Sn8ZnPt [C222, #21], at the lattice parameters of NiZnSn8 / GGA-PBEsol / DOS near E_F (about ±0.2 eV) 0.457 states/eV per atom
NiCoSi [F-43m, #216], at the lattice parameters of PtNiSi / GGA-PBEsol / net magnetization 0.56 μ_B/atom
NiClI, free-standing 2D crystal, in-plane strain: +1.2%, biaxial / HSE (remark: doubtful) / net magnetization 0.67 μ_B/atom
D023 zirconium trialuminide [I4/mmm, #139], +1% (001) biaxial strain / r²SCAN / DOS near E_F (about ±0.2 eV) 0.260 states/eV per atom / E_strained − E_unstrained 2.941 meV/atom / avg. in-plane stress (+ = tension) 2.582 GPa